When the SiH₂(OCH₂CF₃) + H⁻ channel of DEA to gaseous SiH₃(OCH₂CF₃) is calculated with PBE0-D3(BJ)//ωB97X-D3(BJ) (remark: not checked against measurements), the thermochemical threshold at 0 K is 3.13 eV.
When the reaction Al(N(CH3)2)(Cp)* → Al(Cp)* + N(CH3)2* on Al/Sc-terminated Al3Sc(111) is calculated with rev-vdW-DF2 (remark: this method missed its lab check), the transition-state energy relative to the adsorbed reactant is 0.75 eV.
We ran PBEsol ΔSCF on r2SCAN geometries on substitutional In on the Ga site in β-gallia (charge 0, on the Ga site with 6 O at 1.94 to 2.07 Å, atom: Ga with 6 O at 1.95 to 2.07 Å, 4.6 Å from the defect) (remark: such values missed their lab check, which had only other elements) and found that its ΔE_B(Ga 2p) relative to the same site in the perfect lattice is 0.05 eV and its Ga 2p BE shift referenced to the mean over Ga sites in the pristine host is -0.02 eV.
We ran r²SCAN on the O atom (of those within 4 Å) whose 1s level changes most at an O vacancy (charge 0) in amorphous InGaO_x (In/Ga = 1/2) (remark: such values missed their lab check; a learned potential made the glass; some sites include a lasting rearrangement of the glass) and found that its unsigned ¹⁷O QCC (C_Q), avg. of 9 sites is 4.73 MHz, its smallest absolute ¹⁷O quadrupole coupling constant C_Q among 9 sites is 2.71 MHz, its maximum magnitude of the ¹⁷O quadrupolar coupling constant C_Q over 9 sites is 5.99 MHz, its ¹⁷O C_Q magnitude std. dev. (1σ, 9 sites) is 1.07 MHz, its mean absolute nuclear quadrupole coupling constant C_Q of oxygen-17 across the 3 sites bonded to 2 indium and 1 gallium neighbours is 4.80 MHz and its mean absolute nuclear quadrupole coupling constant C_Q of oxygen-17 across the 3 sites bonded to 1 indium and 2 gallium neighbours is 4.55 MHz.